Calculated properties

Calculations on SrAgZn₂Al [Imm2] with r2SCAN meta-GGA (remark: metallic, and in good metals electrons carry most of the heat) yield a Pugh's ductility index (B/G) of 2.44, a speed of longitudinal sound waves of 4.05 km/s, a S-wave velocity VS of 2.09 km/s, an average sound velocity of 2.34 km/s, a characteristic Debye temperature Θ of 252 K and an amorphous limit of the lattice thermal conductivity of 0.60 W/m·K. With r2SCAN+U, we obtain for CoAlF₆ [P1̄] a Pugh's ductility index (B/G) of 0.86, a speed of longitudinal sound waves of 5.40 km/s, a S-wave velocity VS of 3.65 km/s, an average sound velocity of 3.98 km/s, a characteristic Debye temperature Θ of 530 K and an amorphous limit of the lattice thermal conductivity of 1.4 W/m·K. With r2SCAN+rVV10, we obtain for C₆H₄CdN₄S₂ [P2₁/m] a Pugh's ductility index (B/G) of 2.09, a speed of longitudinal sound waves of 3.03 km/s, a S-wave velocity VS of 1.64 km/s, an average sound velocity of 1.83 km/s, a characteristic Debye temperature Θ of 228 K and an amorphous limit of the lattice thermal conductivity of 0.62 W/m·K. Calculations on C₁₀H₆CdN₁₀O₆ [C2/c] with r2SCAN+rVV10 yield a Pugh's ductility index (B/G) of 2.65, a speed of longitudinal sound waves of 3.70 km/s, a S-wave velocity VS of 1.85 km/s, an average sound velocity of 2.08 km/s, a characteristic Debye temperature Θ of 277 K and an amorphous limit of the lattice thermal conductivity of 0.83 W/m·K. Calculations on LaRuGeSi [P2₁/m] with r2SCAN meta-GGA (remark: metallic, and in good metals electrons carry most of the heat) yield a Pugh's ductility index (B/G) of 2.01, a speed of longitudinal sound waves of 5.25 km/s, a S-wave velocity VS of 2.87 km/s, an average sound velocity of 3.20 km/s, a characteristic Debye temperature Θ of 353 K and an amorphous limit of the lattice thermal conductivity of 0.84 W/m·K. Calculations on BaHfSi₃O₉ [P6̄c2] with r2SCAN meta-GGA yield a Pugh's ductility index (B/G) of 2.08, a speed of longitudinal sound waves of 6.36 km/s, a S-wave velocity VS of 3.45 km/s, an average sound velocity of 3.85 km/s, a characteristic Debye temperature Θ of 473 K and an amorphous limit of the lattice thermal conductivity of 1.3 W/m·K. With r2SCAN meta-GGA, we obtain for barium metagermanate [P1̄] a Pugh's ductility index (B/G) of 2.84, a speed of longitudinal sound waves of 4.29 km/s, a S-wave velocity VS of 2.10 km/s, an average sound velocity of 2.36 km/s, a characteristic Debye temperature Θ of 273 K and an amorphous limit of the lattice thermal conductivity of 0.71 W/m·K. With r2SCAN meta-GGA, we obtain for VIrSi [Pnma] (remark: metallic, and in good metals electrons carry most of the heat) a Pugh's ductility index (B/G) of 1.67, a speed of longitudinal sound waves of 5.95 km/s, a S-wave velocity VS of 3.43 km/s, an average sound velocity of 3.81 km/s, a characteristic Debye temperature Θ of 470 K and an amorphous limit of the lattice thermal conductivity of 1.2 W/m·K. With r2SCAN meta-GGA, we obtain for SrRhPtSi2 [I-4m2] (remark: metallic, and in good metals electrons carry most of the heat) a Pugh's ductility index (B/G) of 2.17, a speed of longitudinal sound waves of 4.42 km/s, a S-wave velocity VS of 2.36 km/s, an average sound velocity of 2.64 km/s, a characteristic Debye temperature Θ of 300 K and an amorphous limit of the lattice thermal conductivity of 0.74 W/m·K. With r2SCAN meta-GGA, we obtain for CaMg₁₁Ag [C2/m] (remark: metallic, and in good metals electrons carry most of the heat) a Pugh's ductility index (B/G) of 1.63, a speed of longitudinal sound waves of 5.65 km/s, a S-wave velocity VS of 3.28 km/s, an average sound velocity of 3.64 km/s, a characteristic Debye temperature Θ of 380 K and an amorphous limit of the lattice thermal conductivity of 0.83 W/m·K. With r2SCAN meta-GGA, we obtain for TiPt12Ga3 [P4/mmm] (remark: metallic, and in good metals electrons carry most of the heat) a Pugh's ductility index (B/G) of 2.83, a speed of longitudinal sound waves of 4.44 km/s, a S-wave velocity VS of 2.18 km/s, an average sound velocity of 2.44 km/s, a characteristic Debye temperature Θ of 295 K and an amorphous limit of the lattice thermal conductivity of 0.81 W/m·K. With r2SCAN meta-GGA, we obtain for SrZrTeO6 [P312] a Pugh's ductility index (B/G) of 2.16, a speed of longitudinal sound waves of 5.55 km/s, a S-wave velocity VS of 2.97 km/s, an average sound velocity of 3.32 km/s, a characteristic Debye temperature Θ of 402 K and an amorphous limit of the lattice thermal conductivity of 1.1 W/m·K.